Computed values

[r2SCAN with independent particles and HSE06's gap, at 193 nm] cubic Rb(AsF3)(BF4) (space group P213, cubic), gap: HSE06, wavelength: 193, thickness: 500: refractive index at 193 nm, if that lies below the direct gap = 1.54, birefringence at 193 nm, if that lies below the direct gap = 0.000